Simulation summary

compound & system & theory & lattice constant a [Å] & lattice constant c [Å] & density [g/cm³] & mean distance to the nearest neighbour [Å] & shortest distance from Pd to its first shell of neighbours [Å] & longest distance from Pd to its first shell of neighbours [Å] & experimental value \\
\hline
MoSi2-type Ti$_2$Pd & -0.75% (110) biaxial strain & r²SCAN & 3.103 & 9.847 & 7.082 & 2.712 & 2.712 & 2.738 & unstrained Ti2Pd (C11b, I4/mmm): a = 3.09, c = 10.04 Å \\